PET-OMat-S (machine-learned potential) gives orthorhombic CrW2CN2 (Amm2) (+1% uniaxial strain along [100], other dimensions held) a strain-induced change in total energy of 2.431 meV per atom and a uniaxial stress (tension positive) of 7.903 GPa.

r2SCAN gives Ge5SiN8 (I-4) (+2.25% shear strain between [100] and [001]) a strain-induced change in total energy of 2.973 meV per atom and a τ_shear of 3.861 GPa.